Simulation summary

Na2CeSb2S6 (C2/m) / r2SCAN+rVV10 / S 3p electron count per atom (filled states): 4.7 / centre of gravity of the occupied S 3p states with respect to the top of the valence band: -2.44 eV
ZrPd₉Au₂ (P4/mmm) / r2SCAN / Zr 4d electron count per atom (filled states): 2.7 / centroid of the occupied Zr 4d PDOS (EF = 0): -3.14 eV / Pd 4d electron count per atom (filled states): 9.3 / centroid of the occupied Pd 4d PDOS (EF = 0): -2.51 eV / Au 5d electron count per atom (filled states): 9.7 / centroid of the occupied Au 5d PDOS (EF = 0): -4.05 eV
NaAuTe (P63/mmc) / r2SCAN+rVV10 / Au 5d electron count per atom (filled states): 9.7 / centroid of the occupied Au 5d PDOS (EF = 0): -4.59 eV / Te 5s electron count per atom (filled states): 1.8 / centroid of the occupied Te 5s PDOS (EF = 0): -12.12 eV / Te 5p electron count per atom (filled states): 4.8 / centroid of the occupied Te 5p PDOS (EF = 0): -3.43 eV
Zr₂SbAs (P6₃/mmc) / r2SCAN / As 4s electron count per atom (filled states): 1.5 / centroid of the occupied As 4s PDOS (EF = 0): -11.97 eV / As 4p electron count per atom (filled states): 3.7 / centroid of the occupied As 4p PDOS (EF = 0): -4.04 eV